At the DFT-PBEsol level, Ag at the (10-11)[1-210] symmetric tilt grain boundary in hcp Ru (1.52 solute atoms per nm²) (remark: the same calculation in r2SCAN missed its lab check) shows a most negative segregation energy among the sites, from the most stable site in bulk Ru (negative = attractive) of -0.29 eV.